Calculated properties

Calculations on La2TaNbO8 (No. 5) with SevenNet-l3i5 (machine-learned potential) yield a G_VRH of 46.26 GPa, an E_Hill of 121.8 GPa, a Poisson's ratio νH in the Hill approximation of 0.317, a polycrystalline longitudinal sound velocity of 5.095 km s⁻¹, a transverse elastic wave velocity in the polycrystal of 2.640 km s⁻¹ and an elastic-constant Debye temperature TD of 363.6 K.